Relaxed structures from a DFT study of a free-standing 1.42 nm thick (100) film of Mo3Al (Pm-3n); 11 atomic layers, both faces Al/Mo-terminated

They can include metastable forms, forms that only their symmetry keeps from distorting, and reference structures, such as a clean host or a free molecule. Many lattices were held, and may come from another functional.

A film (6 Al and 17 Mo atoms), relaxed in PBEsol:
23
Lattice="4.9501 0 0 0 4.9501 0 0 0 27.4" pbc="T T F"
Al 2.475 2.475 7.492
Mo 1.262 0 7.767
Mo 3.689 0 7.767
Mo 0 2.475 8.696
Mo 2.475 1.246 10.031
Mo 2.475 3.704 10.031
Al 0 0 10.074
Mo 0 2.475 11.223
Mo 1.243 0 12.485
Mo 3.707 0 12.485
Al 2.475 2.475 12.467
Mo 0 2.475 13.7
Al 0 0 14.933
Mo 2.475 1.232 14.915
Mo 2.475 3.718 14.915
Mo 0 2.475 16.177
Al 2.475 2.475 17.326
Mo 1.229 0 17.369
Mo 3.721 0 17.369
Mo 0 2.475 18.704
Mo 2.475 1.213 19.633
Mo 2.475 3.737 19.633
Al 0 0 19.908

A film (6 Al and 17 Mo atoms), relaxed in r2SCAN:
23
Lattice="4.9501 0 0 0 4.9501 0 0 0 27.4" pbc="T T F"
Al 2.475 2.475 7.446
Mo 1.262 0 7.704
Mo 3.688 0 7.704
Mo 0 2.475 8.638
Al 0 0 10.033
Mo 2.475 1.247 10
Mo 2.475 3.703 10
Mo 0 2.475 11.201
Mo 1.242 0 12.473
Mo 3.709 0 12.473
Al 2.475 2.475 12.457
Mo 0 2.475 13.7
Al 0 0 14.943
Mo 2.475 1.234 14.927
Mo 2.475 3.717 14.927
Mo 0 2.475 16.199
Mo 1.228 0 17.4
Mo 3.723 0 17.4
Al 2.475 2.475 17.367
Mo 0 2.475 18.762
Mo 2.475 1.213 19.696
Mo 2.475 3.737 19.696
Al 0 0 19.954
